DFT results

crystal; space group; system; theory; remark; result
gamma-sodium aluminate; -; T/K = 300; r²SCAN; -; "frequency below which heat is carried (50%) 64 cm-1; frequency below which heat is carried (90%) 292 cm-1"
Ce₃FeAlS₇; P6₃; T/K = 300; r²SCAN; -; "lattice thermal conductivity within one 100 nm grain (a) 0.62 W/(m K); lattice thermal conductivity within one 100 nm grain (b) 0.62 W/(m K); lattice thermal conductivity within one 100 nm grain (c) 1.0 W/(m K)"
3R-molybdenum sulfide selenide; R3m; -; HSE; -; "electronic permittivity 12.1; refractive index 3.48; birefringence 1.426; reflectance below the gap 0.307; electronic polarisability 10.9 Å³ per formula unit"
clinopyroxene ZnSiO3; C2/c; -; r²SCAN; -; "strongest infrared line 895 cm-1; strongest infrared line's intensity 730 km/mol; total infrared intensity 3458 km/mol; highest polar longitudinal frequency 1125 cm-1"
D022 HfGa₃; I4/mmm; -; r²SCAN; -; "percent change of axes for 1 percent of volume (a) 0.31; percent change of axes for 1 percent of volume (c) 0.38"
WMoSe₄; P6̄m2; T/K = 600; r2SCAN+rVV10; -; "frequency below which heat is carried (50%) 67 cm-1; frequency below which heat is carried (90%) 119 cm-1"
cesium ozonide (CsO₃); P2₁/c; -; r²SCAN; without LO-TO splitting; highest zone-center phonon frequency 1083 cm⁻¹
MgMn3CrO8; Cm; -; r2SCAN+U and HSE06; signs depend on the cell's orientation; "piezoelectric stress coefficient (e31) -0.28 C/m²; piezoelectric stress coefficient (e32) -0.25 C/m²; piezoelectric stress coefficient (e33) 0.02 C/m²; piezoelectric stress coefficient (e35) -0.02 C/m²"